Calculated properties

Within optPBE-vdW, davemaoite (calcium metasilicate) (Pm-3m) (+3% (110) biaxial strain) is found to have an E(ε) − E(0) of 24.44 meV per atom and a direction-averaged in-plane stress σ$_{ip}$ (positive for tension) of 13.51 GPa.
Al3PAsSb (P3m1) was studied in GGA-PBEsol, where its frequency of the lowest Γ-point optical mode (negative values denote imaginary frequencies) equals 37.13 cm^-1.